First-principles data

Crystal & Space group & System & Method & Remark & log10 of the equilibrium association constant K = [XY]/([X][Y]) in dilute solution at 100 °C (pair and free-solute concentrations per host atom) & log10 of the equilibrium association constant K = [XY]/([X][Y]) in dilute solution at 400 °C (pair and free-solute concentrations per host atom) \\
\hline
NiSi & Pnma & N-O pair (N off-centre on a vacant Ni site and O off-centre on a vacant Ni site), MnP type structure, 96-site supercell & r²SCAN & not checked against measurements; may include binding to the vacancies beside the guests; the two sharing one site, which wasn't tried, may be lower; the interaction reaches far, so further shells and periodic images may matter; only an order of magnitude, with no vibrational entropy & 24.4 & 13.7 \\